DFT results

| Crystal | Symmetry | System | Method | Remark | Result |
|---|---|---|---|---|---|
| Ni₂Sc₃Mg₂ | - | (110) surface slab, approximately 11 Å thick, indexed in the ordered unit cell, with In on the outermost Mg sites | r2SCAN meta-GGA | - | magnetization M 0.09 μ_B/atom |
| NbFr₂SeBr₅ (100) surface | I4mm | 15.1 Å slab | HSE06 hybrid DFT | - | theoretical minimum vertical band gap 2.443 eV |
| beta-CoSO₄ | - | phosphorus on the oxygen site (3-fold site), site fraction 1/32 | r2SCAN meta-GGA | not the ground state | a-axis length 8.751 Å; cell parameter along the b axis 6.679 Å; cell length c 4.733 Å; mean dopant–nearest-neighbour distance 2.091 Å; lattice volume change on a per-atom basis 1.613 % |
| Pd₃NiGe₄ | Cc | - | r2SCAN meta-GGA | - | D(E) averaged from about 0.4 eV below to about 0.4 eV above E_F 0.287 states/eV per atom; mixing enthalpy with respect to Pnma NiGe and Pnma PdGe 25.50 meV atom⁻¹ |
| Ti₂HfSiO₈ | P2/m | neutral vacancy on the oxygen sublattice (next to 2 Hf and 1 Ti), 48 atoms per supercell | r2SCAN+rVV10 | - | net spin magnetisation per cell 0.008 μ_B; largest atomic spin magnetic moment 0.271 μ_B |
| AlIn₃Sb₄ | Cm | silicon on the antimony site (site 7 of 8), site fraction 1/16 | r2SCAN meta-GGA | - | a-axis length 29.87 Å; cell parameter along the b axis 4.520 Å; cell length c 7.883 Å; average nearest-neighbor distance at the 4-coordinate dopant site 2.591 Å; lattice volume change on a per-atom basis -1.548 % |
| TeSe₂ | C2 | neutral vacancy on the tellurium sublattice, Te-rich environment, 24 atoms per supercell | DFT-LDA | doubtful: it includes the strain energy of another functional's geometry | formation energy E_f 1.58 eV |
| V3PtN | C2/m | - | r2SCAN+SOC | doubtful: it includes the strain energy of another functional's geometry | formation energy from the elements -0.83 eV/atom |